{"compound": "AgAu2In2MgY3", "space_group": "No. 38", "method": "r²SCAN", "yttrium 4d occupation number per atom": 2.1, "yttrium 4d band centre (filled states only, Fermi level at zero) [eV]": -2.21, "silver 4d occupation number per atom": 9.7, "silver 4d band centre (filled states only, Fermi level at zero) [eV]": -5.51, "gold 5d occupation number per atom": 9.5, "gold 5d band centre (filled states only, Fermi level at zero) [eV]": -5.09}
{"compound": "Ir2Ta", "space_group": "No. 65", "method": "r²SCAN", "single-crystal elastic constant C11 [GPa]": 488, "single-crystal elastic constant C12 [GPa]": 237, "single-crystal elastic constant C13 [GPa]": 241, "single-crystal elastic constant C22 [GPa]": 510, "single-crystal elastic constant C23 [GPa]": 208, "single-crystal elastic constant C33 [GPa]": 545}
{"compound": "CrPS4", "space_group": "No. 12", "method": "r2SCAN+rVV10", "principal component of the electric field gradient at the chromium site [×10²¹ V/m²]": -3.02, "EFG asymmetry parameter η at the Cr site": 0.18, "Cr quadrupolar coupling constant C_Q (absolute value) [MHz]": 11.0, "position of the highest-frequency peak in the chromium NQR spectrum [MHz]": 5.51, "principal component of the electric field gradient at the phosphorus site [×10²¹ V/m²]": 2.48, "EFG asymmetry parameter η at the P site": 0.98}
{"compound": "Ga4O7Sr", "space_group": "No. 15", "method": "r2SCAN shifted to the HSE06 gap", "photon energy hν at the 1 per micron onset of direct absorption [eV]": 4.56, "theoretical absorption onset relative to the band gap [eV]": 0.19, "photon energy hν at the 10 per micron onset of direct absorption [eV]": 5.46, "589 nm absorption coefficient due to k-conserving transitions [per μm]": 0.00, "maximum theoretical PV efficiency for a 0.5-micrometer-thick absorber (direct absorption only) [%]": 0.0}
{"compound": "HfNb5", "space_group": "No. 65", "method": "r²SCAN", "mean Bader charge on hafnium atoms [e]": 0.71, "mean Bader charge on niobium atoms [e]": -0.14}
{"compound": "Ta2Te6W", "space_group": "No. 12", "method": "r2SCAN+rVV10", "real dielectric function ε_1(633 nm)": 12, "dielectric loss factor ε″ at 633 nm wavelength": 11}
{"compound": "AlGa2Ir2NiV3", "space_group": "No. 38", "method": "r²SCAN", "theoretical E_gap [eV]": 0.00}
{"compound": "Ba3PaF10", "space_group": "Cmcm", "method": "r²SCAN", "nearest-neighbour bond length d(Pa–F) [Å]": 2.21, "nearest-neighbour bond length d(Ba–F) [Å]": 2.63}
{"compound": "Ir3MgO24S6", "space_group": "No. 146", "method": "r²SCAN", "V/N [A^3/atom]": 12.6}
{"compound": "GeHfS3", "space_group": "No. 62", "method": "HSE", "theoretical E_gap [eV]": 1.69}
{"compound": "Ca2GaIr2", "space_group": "No. 15", "method": "r²SCAN", "Ga quadrupolar coupling constant C_Q (absolute value) [MHz]": 40.8, "position of the highest-frequency peak in the gallium NQR spectrum [MHz]": 21.8}
{"compound": "Rb6S4Sc", "space_group": "No. 186", "method": "r2SCAN+rVV10", "E_form [eV per atom]": -1.43}